Calculations on a Ge-for-Sb substitution (Ge_Sb) in a sheet of S1 Sb1 Sc1 Te2 (14.3% Ge doping) with PBE (remark: doubtful: the moment doesn't fit the electron count, so bands are partly filled on this k-mesh) yield a net spin moment of the cell of 0.598 μB and a largest spin moment on one atom of 0.024 μB. With mBJ, we obtain for a C-for-N substitution (C_N) (site 1 of 8) in Ge1 N8 Si5 (Pm, No. 6) (1-in-16 replacement) a net spin moment of the cell of 1 μB and a largest spin moment on one atom of 0.421 μB. With r2SCAN+D3(BJ), we obtain for a neutral As vacancy (site 1 of 4) in Ga5PAs4 (Cm) (30-atom cell) (remark: doubtful) a net spin moment of the cell of 1 μB and a largest spin moment on one atom of 0.105 μB. Calculations on a Mn-for-Li substitution (Mn_Li) in LiOH (lithium hydroxide) (P4/nmm, No. 129) (1-in-16 replacement) with rev-vdW-DF2 yield a net spin moment of the cell of 4 μB and a largest spin moment on one atom of 3.792 μB. With RPBE, we obtain for a Sb-for-Pb substitution (Sb_Pb) in cotunnite (lead dichloride) (12.5% Sb doping) a net spin moment of the cell of 0.999 μB and a largest spin moment on one atom of 0.344 μB. With LDA, we obtain for a vanadium-for-W substitution in a sheet of WS₂ (tungsten disulphide) (8.33% V doping) (remark: doubtful) a net spin moment of the cell of 0.337 μB and a largest spin moment on one atom of 0.099 μB. With PBEsol, we obtain for a B-for-C substitution (B_C) (next to 4 Si) in C2 Ge1 Si1 (P4̄m2, No. 115) (1-in-16 replacement) (remark: doubtful) a net spin moment of the cell of 0.256 μB and a largest spin moment on one atom of 0.056 μB. Calculations on an In-for-Si substitution (In_Si) (site 3 of 5) in 15R-silicon carbide (1-in-20 replacement) with PBEsol (remark: doubtful: the moment doesn't fit the electron count, so bands are partly filled on this k-mesh) yield a net spin moment of the cell of 0.598 μB and a largest spin moment on one atom of 0.059 μB. With r2SCAN+rVV10, we obtain for Li substituting for Zn in AlGaZnO4 (Imma) (1 in 4) a net spin moment of the cell of 0.993 μB and a largest spin moment on one atom of 0.120 μB. Calculations on an Au-for-Mg substitution (Au_Mg) in beta-magnesium dichloride (1-in-9 replacement) with LDA yield a net spin moment of the cell of 0.997 μB and a largest spin moment on one atom of 0.403 μB. Calculations on N substituting for O (site 8 of 8) in Hf3ZrO8 (P1) (1 in 16) with r2SCAN yield a net spin moment of the cell of 1 μB and a largest spin moment on one atom of 0.644 μB. With HSE06, we obtain for a Fe-for-Ir substitution (Fe_Ir) in Cd1 Ir1 O6 Sr3 (R3̄c, No. 167) (1-in-4 replacement) a net spin moment of the cell of 5 μB and a largest spin moment on one atom of 1.804 μB. With r2SCAN+rVV10, we obtain for a neutral Al vacancy in ScAlN2 (Pna21) (32-atom cell) a net spin moment of the cell of 3 μB and a largest spin moment on one atom of 0.511 μB. Calculations on an In-for-Si substitution (In_Si) (site 2 of 3) in Ge3 N8 Si3 (Pm, No. 6) (1-in-6 replacement) with PBE (remark: doubtful: the moment doesn't fit the electron count, so bands are partly filled on this k-mesh) yield a net spin moment of the cell of 0.695 μB and a largest spin moment on one atom of 0.229 μB. Calculations on a neutral Ta vacancy defect (Vac_Ta) in cubic potassium tantalum oxide (40-atom supercell) with r2SCAN yield a net spin moment of the cell of 5 μB and a largest spin moment on one atom of 0.541 μB. With PBE, we obtain for a C-for-N substitution (C_N) (next to 3 Ga and 3 In) in Al1 Ga1 In1 N3 (P3m1, No. 156) (16.7% C doping) (remark: doubtful) a net spin moment of the cell of 0.205 μB and a largest spin moment on one atom of 0.056 μB.